{"formula": "Ni₂Pt₃Fe₂", "sg": "Cm", "xc": "EAM (force field)", "remark": "without LO-TO splitting", "highest zone-center phonon frequency [cm⁻¹]": 284}
{"formula": "LiSbF₆", "sg": "Fm-3m", "xc": "SevenNet-l3i5 (machine-learned potential)", "remark": "without LO-TO splitting", "highest zone-center phonon frequency [cm⁻¹]": 627}